DFT results

Formula & Space group & System & Theory & Remark & Result & experiment \\
\hline
BaAg₃AlSi & P6̄m2 & - & GGA-PBEsol & - & bulk modulus 72 GPa & - \\
Bi₂GeO₅ & Cmc2₁ & (310) surface plane & r²SCAN & - & surface energy 0.7 J/m² & - \\
calcium metavanadate & I4mm & start: HSE06 & G₀W₀@HSE06 & - & least direct gap by G0W0 from HSE06 with spin-orbit coupling 1.57 eV; excess of the least direct gap over the band gap by G0W0 from HSE06 with spin-orbit coupling 0.00 eV & - \\
BaPr₃Cu₄ & R3̄m & - & r²SCAN+rVV10 & 4f moments left out & magnetic moment 0.0 μB per atom & - \\
TiNb₃O₆ & R3̄ & - & HSE & - & computed least direct gap 1.54 eV & - \\
BaGeAs2 & C2/c & - & HSE06+D3 & - & density 5.77 g/cm³; energy above competing phases 98 meV/atom & - \\
Na2CuTiO4 & P-1 & - & HSE06, on the structure from r²SCAN+U, of the electrons alone, at long wavelengths & - & refractive index 1.986; birefringence 0.445 & - \\
gallium arsenide & - & temperature: 300 & Boltzmann equation in r²SCAN+rVV10 & - & mean lattice thermal conductivity in r2SCAN with dispersion forces at 300 K 45.9 W/(m K); lattice thermal conductivity in its worst direction at 300 K by the Boltzmann equation in r2SCAN 45.92 W/(m K); ratio of the best direction's lattice thermal conductivity to the worst's at 300 K by the Boltzmann equation in r2SCAN 1.00; mean width of the phonons, as a share of their frequency, at 300 K by the Boltzmann equation in r2SCAN 0.52 %; share of the lattice thermal conductivity that is tunnelling between modes at 300 K by the Boltzmann equation in r2SCAN 0.32 % & thermal conductivity 0.45 W/(cm K), or 45 W/(m K) (zincblende) \\
GeSb₂O₅ & Cmc2₁ & - & a calculation of effective masses (r²SCAN on PBE0's structure, without spin-orbit coupling) & - & electron mass in the lightest direction 0.72 mₑ; electron mass in the heaviest direction 1.04 mₑ; density-of-states mass of the electrons 0.80 mₑ; electrons' distance to the next band at their edge 1.27 eV; electrons' least distance to the next band, among the states near their edge 1.06 eV; distance from the electrons' edge to the other spin's 0.00 eV & - \\
Y₆Bi₂O₆Te & I4/mmm & - & r²SCAN, for the best-conducting or the mean polarisation & - & energy of the lowest plasmon for the best-conducting or the mean polarisation 1.92 eV & - \\
Zr3Ti2Ir3 & P63/mcm & - & GGA-PBEsol & - & density 11.29 g/cm³; states at Fermi level 0.85 per eV per atom & - \\
YMo(BO₃)₂ & R3̄ & - & r²SCAN & - & magnetic moment 0.0 μB per atom & - \\